Calculated properties

| crystal | system | theory | remark | result |
|---|---|---|---|---|
| isolated Zr⁰–Mo⁰ atom pair | classical trajectories on the repulsive branch of the lowest potential curve found, at the stated c.m. energy | scalar-relativistic ωB97M-V | not checked against measurements | transport cross section at 100 eV 4.45 Å²; transport cross section at 300 eV 2.99 Å²; transport cross section at 1000 eV 1.71 Å²; transport cross section at 3000 eV 0.891 Å² |
| isolated Ne⁰–Pd⁰ atom pair | classical trajectories on the repulsive branch of the lowest potential curve found, at the stated c.m. energy | scalar-relativistic LDA | not checked against measurements | transport cross section at 100 eV 3.15 Å²; transport cross section at 300 eV 1.86 Å²; transport cross section at 1000 eV 0.938 Å²; transport cross section at 3000 eV 0.441 Å² |
| isolated Br⁰–Ir⁰ atom pair | classical trajectories on the repulsive branch of the lowest potential curve found, at the stated c.m. energy | scalar-relativistic LDA | not checked against measurements | transport cross section at 100 eV 4.75 Å²; transport cross section at 300 eV 3.17 Å²; transport cross section at 1000 eV 1.81 Å²; transport cross section at 3000 eV 1.00 Å² |
| isolated Pd⁰–W⁰ atom pair | classical trajectories on the repulsive branch of the lowest potential curve found, at the stated c.m. energy | scalar-relativistic LDA | not checked against measurements | transport cross section at 100 eV 4.85 Å²; transport cross section at 300 eV 3.28 Å²; transport cross section at 1000 eV 1.96 Å²; transport cross section at 3000 eV 1.12 Å² |
| isolated Ti⁰–Se⁰ atom pair | classical trajectories on the repulsive branch of the lowest potential curve found, at the stated c.m. energy | scalar-relativistic MP2 | not checked against measurements; less sure, as one determinant describes the pair poorly | transport cross section at 100 eV 3.89 Å²; transport cross section at 300 eV 2.36 Å²; transport cross section at 1000 eV 1.17 Å²; transport cross section at 3000 eV 0.585 Å² |
| isolated La⁰–Hf⁰ atom pair | classical trajectories on the repulsive branch of the lowest potential curve found, at the stated c.m. energy | scalar-relativistic r²SCAN | not checked against measurements | transport cross section at 100 eV 5.60 Å²; transport cross section at 300 eV 3.66 Å²; transport cross section at 1000 eV 2.12 Å²; transport cross section at 3000 eV 1.20 Å² |
| isolated V⁰–Cr⁰ atom pair | classical trajectories on the repulsive branch of the lowest potential curve found, at the stated c.m. energy | scalar-relativistic CCSD(T) | not checked against measurements; less sure, as one determinant describes the pair poorly | transport cross section at 100 eV 2.77 Å²; transport cross section at 300 eV 1.76 Å²; transport cross section at 1000 eV 0.985 Å²; transport cross section at 3000 eV 0.489 Å² |
| isolated B⁰–N⁰ atom pair | classical trajectories on the repulsive branch of the lowest potential curve found, at the stated c.m. energy | scalar-relativistic CCSD(T) | not checked against measurements | transport cross section at 100 eV 1.13 Å²; transport cross section at 300 eV 0.503 Å² |
| an isolated pair of neutral Te and Lu atoms | lowest electronic state found, classical scattering by the repulsive part of the potential, by centre-of-mass energy | scalar-relativistic Hartree-Fock | not checked against measurements | transport cross section at 100 eV 5.83 Å²; transport cross section at 300 eV 3.66 Å²; transport cross section at 1000 eV 2.06 Å²; transport cross section at 3000 eV 1.16 Å² |
| isolated H⁰–C⁰ atom pair | classical trajectories on the repulsive branch of the lowest potential curve found, at the stated c.m. energy | scalar-relativistic CCSD(T) | not checked against measurements | transport cross section at 100 eV 0.374 Å²; transport cross section at 300 eV 0.128 Å²; transport cross section at 1000 eV 0.0279 Å² |
| isolated Ni⁰–Os⁰ atom pair | classical trajectories on the repulsive branch of the lowest potential curve found, at the stated c.m. energy | scalar-relativistic CCSD(T) | not checked against measurements; less sure, as one determinant describes the pair poorly | transport cross section at 100 eV 4.08 Å² |
| isolated F⁰–Co⁰ atom pair | classical trajectories on the repulsive branch of the lowest potential curve found, at the stated c.m. energy | scalar-relativistic r²SCAN | not checked against measurements | transport cross section at 100 eV 2.21 Å²; transport cross section at 300 eV 1.26 Å²; transport cross section at 1000 eV 0.624 Å²; transport cross section at 3000 eV 0.283 Å² |
| isolated Rh⁰–W⁰ atom pair | classical trajectories on the repulsive branch of the lowest potential curve found, at the stated c.m. energy | scalar-relativistic LDA | not checked against measurements | transport cross section at 100 eV 4.69 Å²; transport cross section at 300 eV 3.23 Å²; transport cross section at 1000 eV 1.95 Å²; transport cross section at 3000 eV 1.10 Å² |
| isolated Ag⁰–In⁰ atom pair | classical trajectories on the repulsive branch of the lowest potential curve found, at the stated c.m. energy | scalar-relativistic Hartree-Fock | not checked against measurements | transport cross section at 100 eV 5.45 Å²; transport cross section at 300 eV 3.51 Å²; transport cross section at 1000 eV 1.95 Å²; transport cross section at 3000 eV 1.07 Å² |
| isolated F⁰–As⁰ atom pair | classical trajectories on the repulsive branch of the lowest potential curve found, at the stated c.m. energy | scalar-relativistic MP2 | not checked against measurements; less sure, as one determinant describes the pair poorly | transport cross section at 3000 eV 0.331 Å² |
| isolated Cl⁰–Y⁰ atom pair | classical trajectories on the repulsive branch of the lowest potential curve found, at the stated c.m. energy | scalar-relativistic Hartree-Fock | not checked against measurements | transport cross section at 100 eV 4.28 Å²; transport cross section at 300 eV 2.50 Å²; transport cross section at 1000 eV 1.19 Å²; transport cross section at 3000 eV 0.569 Å² |